First-principles data

[r²SCAN] WPO4F in C2/c, +1% biaxial strain in the (001) plane: volume = 13.4 Å3/atom
[PET-OMAD-S (machine-learned potential)] orthorhombic Sn6S2SeTe3 in Pmmm: volume = 28.1 Å3/atom
[DD-r2SCANH] cubic Cu2O in Fd-3m: computed band gap = 4.06 eV; vs measured: Cu2O (cuprite, Pn-3m): band gap = 2.06 eV
[r²SCAN] BaSrNb4O12 in P2/m, +2.4% biaxial strain in the (100) plane: first-shell Nb bond distance (max.) = 2.216 Å, out-of-plane strain normal to (100) = -2.615 %
[r²SCAN] Ti4RuAu in P4/mmm: DOS within ~0.2 eV of EF = 0.527 states/eV per atom
[vdW-DF2] cubic Ag7Ge in Fm-3m, biaxial ε∥ = +1%, (001) plane: DOS within ~0.2 eV of EF = 0.284 states/eV per atom
[r²SCAN] orthorhombic Lu2ZnSi2 in Immm: formation energy per atom = -0.65 eV atom⁻¹
[PBEsol] tetragonal Rb2MoOCl5 in I4mm: formation energy per atom = -1.63 eV atom⁻¹
[PBEsol] orthorhombic Ru4CoNi3 in Imm2, under 5 GPa: DOS within ~0.2 eV of EF = 1.145 states/eV per atom, spin polarization near the Fermi level = -4.21 %, maximum local spin moment = 0.948 μB
[HSE06+D3(BJ)] monoclinic In4S2Se3Te in Pm: computed band gap = 0.57 eV
[MS1] trigonal BaMoAsO6 in P-31c: maximum local spin moment = 0.801 μB
[PBEsol] hexagonal Ru7Co3 in P-6m2: DOS within ~0.2 eV of EF = 0.968 states/eV per atom, spin polarization near the Fermi level = -5.91 %, maximum local spin moment = 1.164 μB
[PBEsol] K3NiO2 in P42/mnm, -2% biaxial strain in the (110) plane: lattice parameter a = 5.983 Å, c lattice constant = 6.768 Å, crystallographic density Dx = 2.852 g/cm3, average nearest-neighbor distance ⟨dNN⟩ = 2.191 Å, minimum first-shell distance around O = 1.732 Å, first-shell O bond distance (max.) = 1.750 Å
[AM05] trigonal In3BN2P2 in P3m1, under 3 GPa: DOS within ~0.2 eV of EF = 0.101 states/eV per atom
[SevenNet-l3i5 (machine-learned potential)] Mn4S3Se in P3m1: volume = 23.4 Å3/atom
[PBEsol] monoclinic NaBi2S3F in P2_1/m: average Na-site bond length (8 nearest neighbors) = 3.018 Å